F–Si pair (3-fold coordinated F) in 6-nm-thick HfO2 on top of 3-nm-thick SiO2 | VASP (PBEsol, Makov-Payne) | BE: 0.346 eV | MW: 2.68 V | log₁₀(t_ret/s): 3.11 | log10 of the erase time in seconds: -4.28